r2SCAN+U predicts that potassium uranium fluoride (K3UF7) (I4_1/a, no. 88) has a depth of the opposite-spin VBM below the overall VBM of 3.36 eV and a width of the fully spin-polarized energy window above the CBM of 0.87 eV. r2SCAN+rVV10 gives Cs2KGdBr6 (Fm-3m) a depth of the opposite-spin VBM below the overall VBM of 0.00 eV and a width of the fully spin-polarized energy window above the CBM of 0.91 eV. r2SCAN+U predicts that calcium chromium oxide (Ca5Cr3O13) (P1, no. 1) has a depth of the opposite-spin VBM below the overall VBM of 0.13 eV and a width of the fully spin-polarized energy window above the CBM of 0.09 eV. r2SCAN+rVV10 gives C26H34N8NiO6S2 (P-1, no. 2) a depth of the opposite-spin VBM below the overall VBM of 0.34 eV and a width of the fully spin-polarized energy window above the CBM of 0.01 eV. r²SCAN gives EuCm3(PO4)4 (Cm, no. 8) a depth of the opposite-spin VBM below the overall VBM of 0.09 eV and a width of the fully spin-polarized energy window above the CBM of 3.93 eV. r2SCAN+U+rVV10 predicts that oxovanadium(IV) hydroxide (C2/c, no. 15) has a depth of the opposite-spin VBM below the overall VBM of 1.69 eV and a width of the fully spin-polarized energy window above the CBM of 0.81 eV. r²SCAN gives cobalt manganese chromium sulfide (CoMnCr4S8) (F-43m, no. 216) a depth of the opposite-spin VBM below the overall VBM of 0.38 eV and a width of the fully spin-polarized energy window above the CBM of 0.44 eV. r2SCAN+U gives VSO4F (P-1, no. 2) a depth of the opposite-spin VBM below the overall VBM of 1.77 eV and a width of the fully spin-polarized energy window above the CBM of 1.27 eV. r2SCAN+U predicts that Cs2WF6 (P-3m1) has a depth of the opposite-spin VBM below the overall VBM of 3.81 eV and a width of the fully spin-polarized energy window above the CBM of 0.89 eV. r2SCAN+U predicts that Cs2Co3F8 (C2/m) has a depth of the opposite-spin VBM below the overall VBM of 0.70 eV and a width of the fully spin-polarized energy window above the CBM of 0.20 eV. r2SCAN+U predicts that FeSe2O6 (P2_1/c, no. 14) has a depth of the opposite-spin VBM below the overall VBM of 0.47 eV and a width of the fully spin-polarized energy window above the CBM of 1.53 eV. r²SCAN gives calcium rhodium ruthenium oxide (Ca2RhRuO6) (P2_1/c, no. 14) a depth of the opposite-spin VBM below the overall VBM of 0.01 eV and a width of the fully spin-polarized energy window above the CBM of 1.10 eV. r2SCAN+U predicts that UCs2I4Cl2 (C2/m, no. 12) has a depth of the opposite-spin VBM below the overall VBM of 0.38 eV and a width of the fully spin-polarized energy window above the CBM of 0.96 eV. r²SCAN gives americium zirconium fluoride (AmZr2F12) (C2/m, no. 12) a depth of the opposite-spin VBM below the overall VBM of 0.83 eV and a width of the fully spin-polarized energy window above the CBM of 1.86 eV. r2SCAN+U gives natrochalcite-type Ni2NaH3S2O10 a depth of the opposite-spin VBM below the overall VBM of 0.55 eV and a width of the fully spin-polarized energy window above the CBM of 1.56 eV. r2SCAN+U gives lanthanum cobalt chromium oxide (La2CoCrO6) (P2_1/c, no. 14) a depth of the opposite-spin VBM below the overall VBM of 0.95 eV and a width of the fully spin-polarized energy window above the CBM of 0.26 eV. r2SCAN+U predicts that manganese chromium oxide (Mn13Cr3O32) (C2/m, no. 12) has a depth of the opposite-spin VBM below the overall VBM of 0.76 eV and a width of the fully spin-polarized energy window above the CBM of 1.27 eV. r²SCAN predicts that monoclinic potassium tetrafluoroargentate(II) has a depth of the opposite-spin VBM below the overall VBM of 0.44 eV and a width of the fully spin-polarized energy window above the CBM of 3.10 eV. r2SCAN+U+rVV10 gives cesium silver molybdenum bromide (CsAg2MoBr8) (P-1, no. 2) a depth of the opposite-spin VBM below the overall VBM of 0.06 eV and a width of the fully spin-polarized energy window above the CBM of 0.01 eV. r2SCAN+U predicts that lithium uranium plutonium fluoride (Li2UPuF8) (I-4, no. 82) has a depth of the opposite-spin VBM below the overall VBM of 1.51 eV and a width of the fully spin-polarized energy window above the CBM of 1.62 eV. r²SCAN gives LiGdP4O12 (C2/c) a depth of the opposite-spin VBM below the overall VBM of 0.04 eV and a width of the fully spin-polarized energy window above the CBM of 1.56 eV. r²SCAN gives EuOHAt (Pnma, no. 62) a depth of the opposite-spin VBM below the overall VBM of 2.85 eV and a width of the fully spin-polarized energy window above the CBM of 0.36 eV. r2SCAN+U+rVV10 gives CrO5As (P2_1/c, no. 14) a depth of the opposite-spin VBM below the overall VBM of 0.55 eV and a width of the fully spin-polarized energy window above the CBM of 0.78 eV. r2SCAN+U gives potassium platinum neptunium oxide (K2PtNp3O12) (R-3m, no. 166) a depth of the opposite-spin VBM below the overall VBM of 0.02 eV and a width of the fully spin-polarized energy window above the CBM of 0.08 eV. r2SCAN+rVV10 predicts that potassium cerium plutonium sulfide (K4CePu3S8) (R-3m, no. 166) has a depth of the opposite-spin VBM below the overall VBM of 2.19 eV and a width of the fully spin-polarized energy window above the CBM of 0.84 eV. r2SCAN+rVV10 predicts that C8H13CuN5O7 (P-1, no. 2) has a depth of the opposite-spin VBM below the overall VBM of 0.07 eV and a width of the fully spin-polarized energy window above the CBM of 1.56 eV. r²SCAN predicts that Co3MnS4 (P-43m) has a depth of the opposite-spin VBM below the overall VBM of 0.25 eV and a width of the fully spin-polarized energy window above the CBM of 1.78 eV. r2SCAN+U gives alpha-CuNa2P2O7 a depth of the opposite-spin VBM below the overall VBM of 0.21 eV and a width of the fully spin-polarized energy window above the CBM of 2.81 eV. r²SCAN predicts that KNaAmF6 (P-1) has a depth of the opposite-spin VBM below the overall VBM of 1.47 eV and a width of the fully spin-polarized energy window above the CBM of 1.90 eV. r2SCAN+U gives Fr2CuCr4O14·2H2O (P-1, no. 2) a depth of the opposite-spin VBM below the overall VBM of 0.05 eV and a width of the fully spin-polarized energy window above the CBM of 0.35 eV. r2SCAN+U predicts that barium manganese molybdenum oxide (BaMnMoO6) (P312, no. 149) has a depth of the opposite-spin VBM below the overall VBM of 0.17 eV and a width of the fully spin-polarized energy window above the CBM of 0.47 eV. r2SCAN+rVV10 predicts that thallium gadolinium bromide (Tl3GdBr6) (P2_1/c, no. 14) has a depth of the opposite-spin VBM below the overall VBM of 0.07 eV and a width of the fully spin-polarized energy window above the CBM of 0.53 eV.